Formula, Symmetry, System, experiment, Theory, Remark, Electron affinity [eV]
diamond cubic Si, Fd-3m, "(111) surface, 15.8 Å film, hydrogen-capped", -, HSEsol, -, 3.66
WSSe, -, "neutral Se vacancy (V_Se) in a sheet, -1% in-plane biaxial strain, 36-atom supercell", -, PBE, doubtful, 3.83
Sb2Se3, Pnma, "sheet, 1 layer", Sb2Se3 (Pnma): electron affinity 4.15 eV, PBE+D3(BJ), -, 4.36
tungsten(IV) telluride (WTe2), -, two-dimensional (2D) nanosheet, -, PBEsol, -, 3.55
ordered MgSn0.5Si0.5N2, #82, "(100) surface plane, d_slab = 9.5 Å", -, PBE, -, 5.30
wurtzite gallium monophosphide, #186, "(11-20) surface plane, d_slab = 7.8 Å", "GaP (cubic, F-43m): electron affinity 4 eV", revPBE, -, 3.70
indium mononitride (InN), -, "(10-10) surface plane, d_slab = 9.2 Å", InN (P63mc): electron affinity 5.7 eV, PBE, -, 4.75
ordered Sb2S1.5Te1.5, #8, "two-dimensional (2D) nanosheet, thickness 1 layer", -, PBE+D3(BJ), doubtful, 3.98